Relaxed structures from a DFT study of B on C's site next to B on Si's site in SiC (P63mc); 4H polytype, on the C site with 4 Si at 1.89 Å and the Si site with 4 C at 1.89 to 1.90 Å

They can include metastable forms, forms that only their symmetry keeps from distorting, and reference structures, such as a clean host or a free molecule. Many lattices were held, and may come from another functional. Learned potentials proposed many of the starting structures, and made any amorphous part.

A supercell with the defect (2 B, 79 C and 79 Si atoms), relaxed in r2SCAN:
160
Lattice="-6.1558 10.6622 0 7.6948 -2.6655 -10.0772 -12.3116 -5.3311 0" pbc="T T T"
Si -6.122 -5.342 -10.052
Si -3.11 -5.341 -10.05
Si -0.011 -5.335 -10.072
Si 1.535 -2.668 -10.076
Si 3.09 -0.004 -10.07
B -10.774 2.466 -8.259
C -7.682 -2.685 -8.189
C -4.616 -2.661 -8.194
C -1.553 -2.677 -8.192
C 1.519 -2.667 -8.188
C 4.573 -2.664 -8.186
C -9.222 -0.024 -8.189
C -6.15 0.002 -8.189
C -3.074 0 -8.193
C 0.006 -0.004 -8.192
C 3.107 -0.004 -8.182
C -7.653 2.67 -8.185
C -4.603 2.666 -8.192
C -1.537 2.66 -8.194
C 1.543 2.665 -8.187
C -6.188 5.327 -8.183
C -3.092 5.331 -8.189
C -0.013 5.311 -8.191
C -6.028 -5.395 -8.135
C -3.202 -5.388 -8.134
Si -3.094 -3.554 -7.551
Si -0.014 -3.558 -7.558
Si -7.679 -0.901 -7.553
Si -4.613 -0.885 -7.559
Si -1.54 -0.892 -7.56
Si 1.549 -0.891 -7.559
Si -6.133 1.782 -7.555
Si -3.073 1.776 -7.56
Si 0.002 1.776 -7.561
Si 3.082 1.772 -7.557
Si -4.633 4.441 -7.557
Si -1.554 4.433 -7.559
Si 1.537 4.447 -7.553
Si -3.105 7.11 -7.556
Si -6.138 -3.556 -7.548
Si 4.658 -0.898 -7.539
Si -9.146 1.763 -7.514
Si -7.738 4.435 -7.538
Si -0.089 7.092 -7.517
B -4.615 -5.81 -7.416
C -10.772 4.493 -5.809
C -7.697 -6.224 -5.654
C -9.234 -3.551 -5.663
C -6.159 -3.546 -5.66
C -3.079 -3.545 -5.664
C -10.774 -0.878 -5.661
C -7.693 -0.888 -5.66
C -4.617 -0.888 -5.666
C -1.539 -0.886 -5.667
C 1.539 -0.887 -5.665
C -6.147 1.778 -5.658
C -3.076 1.778 -5.665
C 0.001 1.781 -5.668
C -7.694 4.439 -5.651
C -4.62 4.442 -5.661
C -1.544 4.444 -5.666
C -6.162 7.108 -5.663
C -3.087 7.107 -5.661
C -12.34 1.775 -5.636
C -9.206 1.775 -5.633
Si -6.156 -5.333 -5.059
Si -10.773 2.689 -5.111
Si -9.234 5.331 -5.059
Si -7.698 -2.662 -5.034
Si -4.618 -2.662 -5.035
Si -1.541 -2.662 -5.043
Si -9.23 0 -5.027
Si -6.153 0.002 -5.036
Si -3.079 0 -5.044
Si 0.001 0.004 -5.045
Si 3.078 0 -5.042
Si -7.68 2.667 -5.019
Si -4.611 2.667 -5.034
Si -1.538 2.669 -5.044
Si 1.539 2.673 -5.044
Si -6.156 5.331 -5.037
Si -3.081 5.331 -5.037
Si -0.007 5.333 -5.031
Si -4.621 7.997 -5.041
Si -1.553 7.997 -5.021
C -9.231 -5.331 -3.158
C -10.774 -2.659 -3.16
C -3.082 0 -3.159
C 0 0.003 -3.156
C -10.772 2.686 -3.194
C -1.536 2.672 -3.16
C -12.306 5.331 -3.166
C -9.239 5.331 -3.166
C -7.699 7.997 -3.157
C -4.616 7.996 -3.154
C -7.699 -2.663 -3.145
C -4.619 -2.663 -3.148
C -12.314 0.001 -3.147
C -9.234 -0.003 -3.141
C -6.156 0 -3.148
C -13.857 2.669 -3.139
C -7.686 2.668 -3.137
C -4.61 2.667 -3.143
C -6.154 5.331 -3.148
C -3.078 5.329 -3.145
Si -10.764 -4.433 -2.537
Si -7.692 -4.444 -2.525
Si -12.31 -1.776 -2.521
Si -9.242 -1.78 -2.506
Si -6.159 -1.777 -2.515
Si -3.079 -1.775 -2.521
Si -13.852 0.89 -2.516
Si -10.773 0.902 -2.537
Si -7.694 0.888 -2.514
Si -4.617 0.888 -2.517
Si -1.547 0.897 -2.537
Si -15.393 3.558 -2.516
Si -12.309 3.557 -2.53
Si -9.234 3.556 -2.531
Si -6.148 3.555 -2.51
Si -3.068 3.551 -2.508
Si -10.772 6.22 -2.525
Si -7.696 6.219 -2.527
Si -4.615 6.22 -2.517
Si -6.157 8.88 -2.536
C -10.757 -4.428 -0.656
C -1.554 0.902 -0.657
C -12.31 -1.772 -0.628
C -9.252 -1.785 -0.603
C -6.163 -1.779 -0.62
C -13.85 0.891 -0.622
C -10.773 0.897 -0.636
C -7.697 0.886 -0.622
C -4.619 0.886 -0.622
C -3.057 3.545 -0.603
C -15.391 3.558 -0.621
C -12.308 3.556 -0.631
C -9.231 3.554 -0.632
C -6.146 3.553 -0.616
C -13.847 6.218 -0.628
C -10.77 6.22 -0.63
C -7.694 6.218 -0.629
C -4.611 6.217 -0.622
C -9.235 8.887 -0.625
C -6.155 8.868 -0.647
Si -0.001 0.022 -0.091
Si -15.383 -0.006 0
Si -12.31 0.004 -0.008
Si -9.241 -0.002 -0.004
Si -3.078 0.002 0.001
Si -16.927 2.667 -0.002
Si -13.849 2.669 -0.003
Si -10.771 2.669 -0.006
Si -7.692 2.664 -0.004
Si -15.39 5.335 0
Si -12.308 5.332 -0.004
Si -9.233 5.33 -0.006
Si -6.153 5.332 0.001
Si -10.777 7.997 -0.001
Si -7.697 7.998 -0.004
